Simulation summary

According to MS-B86bl, Ba2La2Si3Ge (space group Cm, No. 8) has a DOS near EF (about ±0.4 eV) of 0.651 states/eV per atom.

At the rVV10 level, the Se_Te[0] defect (site 2 of 2) in Pt2S2SeTe (space group Cm, No. 8) (simulation box of 36 atoms) shows a DOS near EF (about ±0.4 eV) of 0.265 states/eV per atom.

At the HSE12 level, the Sb_Sn defect in Au7AgIn2Sn2 (space group C2/m, No. 12) (1 in every 4 substituted) (remark: doubtful) shows a DOS near EF (about ±0.4 eV) of 0.265 states/eV per atom.

At the DFT-PBEsol level, a neutral H interstitial in RhCo3 (space group P63/mmc) (24-atom cell) shows a DOS near EF (about ±0.4 eV) of 1.134 states/eV per atom, an electron spin polarization in an energy window around EF of -11.67 %, a net spin magnetisation per cell of 33.41 μB and a max. atomic spin moment ms of 1.724 μB.

At the DFT-HSE06 level, the As_N defect in Hf6InN (space group R-3, No. 148) (1 in every 4 substituted) shows a DOS near EF (about ±0.4 eV) of 0.594 states/eV per atom.

According to r²SCAN+rVV10, a neutral O interstitial in TaZn7 (space group Fm-3m) (32-atom cell) has a DOS near EF (about ±0.4 eV) of 0.323 states/eV per atom.

At the MS0 level, CaPd4Ge2 (space group P42/mnm, No. 136) shows a DOS near EF (about ±0.4 eV) of 0.443 states/eV per atom.

At the DFT-r2SCAN level, Sb substituting for Bi (site 1 of 2) in Ni2InBi (space group P-6m2) (1 in 9) shows a DOS near EF (about ±0.4 eV) of 0.600 states/eV per atom.

At the rVV10 level, the Va_S[0] defect (site 2 of 5) in TiSn3S5Se3 (space group P1, No. 1) (simulation box of 24 atoms) shows a DOS near EF (about ±0.4 eV) of 0.210 states/eV per atom.

According to BEEF-vdW, the Nb_Ta defect (site 3 of 5) in Ta5W2CN6 (space group P3m1, No. 156) (6.67% Nb-doped) has a DOS near EF (about ±0.4 eV) of 0.311 states/eV per atom.

At the DFT-PBEsol level, S substituting for O in La3AlO (space group Pm-3m) (1 in 8) shows a DOS near EF (about ±0.4 eV) of 0.704 states/eV per atom.

According to DFT-HSE06, C substituting for O (site 3 of 4) in SrLaTi2O6 (space group Pmn21) (1 in 24) has a DOS near EF (about ±0.4 eV) of 0.177 states/eV per atom.

According to DFT-PBEsol, the H_i[0] defect in CrZrCN (space group R3m, No. 160) (simulation box of 28 atoms) (remark: not the ground state; doubtful) has a DOS near EF (about ±0.4 eV) of 0.449 states/eV per atom, an electron spin polarization in an energy window around EF of 32.97 %, a net spin magnetisation per cell of 11.61 μB and a max. atomic spin moment ms of 2.046 μB.

According to WC, the Zn_Al defect in TiMo5Al2 (space group P-4m2, No. 115) (25% Zn-doped) has a DOS near EF (about ±0.4 eV) of 0.797 states/eV per atom.

At the optB88-vdW level, the N_i[0] defect in RuPtO4 (space group P21/c, No. 14) (simulation box of 24 atoms) shows a DOS near EF (about ±0.4 eV) of 0.449 states/eV per atom.

According to rev-vdW-DF2, the Si_Au[0] defect in BaAuIn2Si (space group I4mm, No. 107) (simulation box of 25 atoms) has a DOS near EF (about ±0.4 eV) of 0.337 states/eV per atom.